Q: What does CCSD(T)//ωB97X-D3(BJ) give for the gas-phase dissociative electron attachment e⁻ + AsH(OMe) → AsH⁻ + OCH3 (remark: not checked against measurements)?
A: The thermodynamic threshold (T = 0 K) is 1.76 eV.

Task: estimate the r2SCAN-D4//ωB97X-D3(BJ) result for the gas-phase dissociative electron attachment e⁻ + BMe(NMe3) → B(NMe3) + CH3⁻ (remark: not checked against measurements).
Answer: thermodynamic threshold (T = 0 K) 3.41 eV

Q: What does PBE0-D3(BJ)//ωB97X-D3(BJ) give for electron-impact dissociative attachment of CdI2 gas forming CdI and I⁻ (remark: not checked against measurements)?
A: The thermodynamic threshold (T = 0 K) is -0.10 eV.

Q: What does PBE0-D3(BJ)//ωB97X-D3(BJ) give for the gas-phase ion-pair formation e⁻ + InMe2(OiPr) → InMe2⁺ + OiPr⁻ + e⁻ (remark: not checked against measurements)?
A: The thermodynamic threshold (T = 0 K) is 7.45 eV.

Q: What does ωB97M-V//ωB97X-D3(BJ) give for the gas-phase dissociative electron attachment e⁻ + c-C4H2F6 → C4H2F5 (SMILES F[C]1CC(F)(F)C1(F)F) + F⁻ (parent molecule: 1,1,2,2,3,3-hexafluorocyclobutane) (remark: not checked against measurements)?
A: The thermodynamic threshold (T = 0 K) is 1.74 eV.

Q: What does B2GP-PLYP-D3(BJ)//ωB97X-D3(BJ) give for the Cl⁺ + Zn + 2e⁻ channel in the electron ionization of gas-phase ZnCl (remark: not checked against measurements)?
A: The thermodynamic threshold (T = 0 K) is 14.99 eV.

Q: What does B2GP-PLYP-D3(BJ)//ωB97X-D3(BJ) give for the gas-phase dissociative electron attachment e⁻ + B(vinyl) → B + C2H3⁻ (remark: not checked against measurements)?
A: The thermodynamic threshold (T = 0 K) is 3.61 eV.

Task: estimate the B2GP-PLYP-D3(BJ)//ωB97X-D3(BJ) result for the gas-phase dissociative ionization e⁻ + GaCl2(StBu) → GaCl2 + StBu⁺ (rearranged) + 2 e⁻ (remark: not checked against measurements).
Answer: thermodynamic threshold (T = 0 K) 9.74 eV

Q: What does CCSD(T)//ωB97X-D3(BJ) give for the gas-phase dissociative ionization e⁻ + AsBr3 → AsBr2⁺ + Br + 2 e⁻ (remark: not checked against measurements)?
A: The thermodynamic threshold (T = 0 K) is 10.86 eV.

Q: What does PBE0-D3(BJ)//ωB97X-D3(BJ) give for the gas-phase dissociative ionization e⁻ + GeMe3Cl → GeMe2Cl⁺ + CH3 + 2 e⁻ (remark: not checked against measurements)?
A: The thermodynamic threshold (T = 0 K) is 10.23 eV.

Q: What does ωB97M-V//ωB97X-D3(BJ) give for electron-impact dissociative attachment of Nb(O)H3 gas forming NbH3 and O⁻ (remark: not checked against measurements; unsure, as CCSD(T) disagrees; a structure keeps a stray imaginary mode)?
A: The thermodynamic threshold (T = 0 K) is 6.30 eV.

Task: estimate the PBE0-D3(BJ)//ωB97X-D3(BJ) result for the gas-phase dissociative ionization e⁻ + Ru(EtCp)Et(CO) → Ru(EtCp)(CO)⁺ + C2H5 + 2 e⁻ (remark: not checked against measurements).
Answer: thermodynamic threshold (T = 0 K) 9.19 eV

Task: estimate the ωB97M-V//ωB97X-D3(BJ) result for electron-impact cracking of AlHI gas to AlI⁺ + H + 2e⁻ (remark: not checked against measurements).
Answer: thermodynamic threshold (T = 0 K) 10.19 eV

Task: estimate the PBE0-D3(BJ)//ωB97X-D3(BJ) result for the reaction Ru(C2H4)(CO)3(g) + e⁻ → Ru(C2H4)(CO)2(g) + CO⁺(g) + 2e⁻ (remark: not checked against measurements).
Answer: thermodynamic threshold (T = 0 K) 15.67 eV

Q: What does CCSD(T)//ωB97X-D3(BJ) give for the reaction SiF(NH2)2(g) + e⁻ → SiF(NH2)⁻(g) + NH2(g) (remark: not checked against measurements)?
A: The thermodynamic threshold (T = 0 K) is 2.79 eV.

Task: estimate the r2SCAN-D4//ωB97X-D3(BJ) result for the gas-phase ion-pair dissociation e⁻ + WH2Cl2 → WH2Cl⁺ + Cl⁻ + e⁻ (remark: not checked against measurements).
Answer: thermodynamic threshold (T = 0 K) 9.41 eV

Task: estimate the r2SCAN-D4//ωB97X-D3(BJ) result for the gas-phase ion-pair formation e⁻ + Zr(NCO)(OMe)3 → Zr(OMe)3⁺ + NCO⁻ + e⁻ (remark: not checked against measurements).
Answer: thermodynamic threshold (T = 0 K) 7.62 eV

Q: What does CCSD(T)//ωB97X-D3(BJ) give for the gas-phase ion-pair formation e⁻ + TiCpH → TiCp⁺ + H⁻ + e⁻ (remark: not checked against measurements)?
A: The thermodynamic threshold (T = 0 K) is 8.06 eV.

Q: What does CCSD(T)//ωB97X-D3(BJ) give for electron-impact dissociative attachment of IrOBr4 gas forming IrBr4 and O⁻ (remark: not checked against measurements; some of this molecule's thresholds have a large triples correction; a ground state's spin is unsure)?
A: The thermodynamic threshold (T = 0 K) is 1.78 eV.

Q: What does CCSD(T)//ωB97X-D3(BJ) give for the gas-phase dissociative electron attachment e⁻ + AlH2(iBu) → AlH2⁻ + iBu (remark: not checked against measurements)?
A: The thermodynamic threshold (T = 0 K) is 2.22 eV.

Q: What does r2SCAN-D4//ωB97X-D3(BJ) give for the gas-phase ion-pair dissociation e⁻ + SiF2ClBr → SiF2Cl⁺ + Br⁻ + e⁻ (remark: not checked against measurements)?
A: The thermodynamic threshold (T = 0 K) is 9.43 eV.

Q: What does B2GP-PLYP-D3(BJ)//ωB97X-D3(BJ) give for the gas-phase dissociative ionization e⁻ + nHexNH2 → CH3CH2CH2CH2CH2CH2NH + H⁺ + 2 e⁻ (parent molecule: hexylamine) (remark: this method's mean absolute error is over its lab check's limit)?
A: The thermodynamic threshold (T = 0 K) is 17.72 eV.

Q: What does B2GP-PLYP-D3(BJ)//ωB97X-D3(BJ) give for the gas-phase ion-pair formation e⁻ + Zr(OMe) → Zr⁺ + OCH3⁻ + e⁻ (remark: not checked against measurements; spin-contaminated; an atom's spin-orbit lowering may be too small)?
A: The thermodynamic threshold (T = 0 K) is 9.85 eV.

Q: What does ωB97M-V//ωB97X-D3(BJ) give for the gas-phase dissociative ionization e⁻ + triaz → (CH3)2CHNNN⁺ + iPr + 2 e⁻ (parent molecule: the neutral radical of the 1,3-diisopropyltriazenido ligand) (remark: not checked against measurements)?
A: The thermodynamic threshold (T = 0 K) is 9.99 eV.